formula & space group & case & functional & result \\
\hline
orthorhombic PZO & Amm2, no. 38 & electron transport & HSE06 + spin-orbit coupling & Seebeck coefficient at 600 K (doping 1e+18 per cm³) -526 μV/K; Seebeck coefficient at 600 K (doping 1e+19 per cm³) -329 μV/K; Seebeck coefficient at 600 K (doping 1e+20 per cm³) -148 μV/K; Seebeck coefficient at 600 K (doping 1e+21 per cm³) -45 μV/K \\
Cs6CaS4 & P63mc & - & r2SCAN+rVV10 & highest phonon frequency 289 cm-1; highest longitudinal phonon frequency at gamma 289 cm-1; mean phonon frequency 105 cm-1; Debye temperature of the mean phonon frequency 202 K; widest phonon gap 55 cm-1; zero point energy 19.6 meV/atom \\
monoclinic TlCrF$_{4}$ & C2/c, no. 15 & - & r2SCAN+U & isochoric specific heat at 298 K 0.382 J/(g K) \\
AgMnInTe3 & Cm & at 300 K & r2SCAN+rVV10 & frequency below which heat is carried (50%) 20 cm-1; frequency below which heat is carried (90%) 57 cm-1 \\
trigonal zirconium phosphite & P$\bar{3}$, no. 147 & free holes & HSE06 + spin-orbit coupling & Seebeck coefficient at 900 K (doping 1e+18 per cm³) 773 μV/K; Seebeck coefficient at 900 K (doping 1e+19 per cm³) 575 μV/K; Seebeck coefficient at 900 K (doping 1e+20 per cm³) 377 μV/K; Seebeck coefficient at 900 K (doping 1e+21 per cm³) 182 μV/K \\
monoclinic Mg(VO)$_{2}$(PO$_{4}$)$_{2}$ & C2/m, no. 12 & temp. 300 K & r2SCAN+U & frequency below which heat is carried in 100 nm grains (50%) 107 cm-1; frequency below which heat is carried in 100 nm grains (90%) 280 cm-1 \\
tetragonal LaBiOS$_{2}$ & P4/nmm, no. 129 & free holes & HSE06 + spin-orbit coupling & Seebeck coefficient at 300 K (doping 1e+18 per cm³) 525 μV/K; Seebeck coefficient at 300 K (doping 1e+19 per cm³) 326 μV/K; Seebeck coefficient at 300 K (doping 1e+20 per cm³) 123 μV/K; Seebeck coefficient at 300 K (doping 1e+21 per cm³) 23 μV/K \\
YVOSe2 & C2/m & - & DFT (r2SCAN) & vibrational free energy (50 K) 39 meV/atom; vibrational free energy (100 K) 36 meV/atom; vibrational free energy (200 K) 20 meV/atom; vibrational free energy (298 K) -6 meV/atom; vibrational free energy (600 K) -128 meV/atom; vibrational free energy (1000 K) -347 meV/atom \\
trigonal Y$_{6}$ZnSi$_{2}$S$_{14}$ & P3, no. 143 & - & DFT (r2SCAN) & elastic constant (C15) -1.6 GPa \\
rhombohedral KYS$_{2}$ & R$\bar{3}$m, no. 166 & electron transport & r2SCAN + spin-orbit coupling & Seebeck coefficient at 600 K (doping 1e+18 per cm³) -632 μV/K; Seebeck coefficient at 600 K (doping 1e+19 per cm³) -434 μV/K; Seebeck coefficient at 600 K (doping 1e+20 per cm³) -242 μV/K; Seebeck coefficient at 600 K (doping 1e+21 per cm³) -87 μV/K \\
monoclinic Fe(PO$_{4}$)F & C2/c, no. 15 & temp. 300 K & r2SCAN+U & lattice thermal conductivity (a) 5.3 W/(m K); lattice thermal conductivity (b) 1.9 W/(m K); lattice thermal conductivity (c) 4.7 W/(m K) \\
rhombohedral BiInS$_{2}$ & R$\bar{3}$m, no. 166 & electron transport & HSE06 + spin-orbit coupling & Seebeck coefficient at 900 K (doping 1e+18 per cm³) -5 μV/K; Seebeck coefficient at 900 K (doping 1e+19 per cm³) -5 μV/K; Seebeck coefficient at 900 K (doping 1e+20 per cm³) -5 μV/K; Seebeck coefficient at 900 K (doping 1e+21 per cm³) -4 μV/K \\
Cu2ZnSnS4 & Pmn21 & electrons & HSE06 + spin-orbit coupling & highest power factor over relaxation time (with a coefficient of at least 100 microvolt per K, 600 K) 4.6 ×10¹⁰ W/(m K² s); highest power factor over relaxation time (with a coefficient of at least 100 microvolt per K, 900 K) 9.3 ×10¹⁰ W/(m K² s) \\
rhombohedral copper(III) fluoride & R$\bar{3}$c, no. 167 & temp. 300 K & DFT (r2SCAN) & frequency below which heat is carried in 100 nm grains (50%) 106 cm-1; frequency below which heat is carried in 100 nm grains (90%) 293 cm-1 \\
monoclinic AgBiO$_{2}$ & P2$_{1}$/m, no. 11 & temp. 600 K & r2SCAN+rVV10 & frequency below which heat is carried (50%) 34 cm-1; frequency below which heat is carried (90%) 161 cm-1 \\
NaGdSe2 & R-3m & - & r2SCAN+rVV10 and HSE06 & electronic permittivity 5.40; ionic permittivity 7.50; refractive index 2.32; birefringence 0.274; reflectance below the gap 0.159; electronic polarisability 14.6 Å³ per formula unit \\